Simulation summary

When the gas-phase dissociation ZnMe(hfac) → Zn(hfac) + CH3 (hfac: hexafluoroacetylacetonato) is calculated with r2SCAN-D4//ωB97X-D3(BJ) (remark: not checked against measurements), the bond dissociation energy at 0 K is 2.95 eV.
We ran r2SCAN + Landauer transport on Ag at the Σ11 (113)[1-10] STGB of Cu (fcc) (substituting for Cu, 3.14 solute atoms per nm²) (remark: this method missed its lab check on pure metals' clean boundaries; may not be converged) and found that its specific resistance added to the clean boundary's is 0.0123 fΩ m², its specific resistance is 0.0773 fΩ m², its mean electron reflection probability is 8.06 % and its Landauer conductance per area is 1.043 ×10¹⁵ S/m².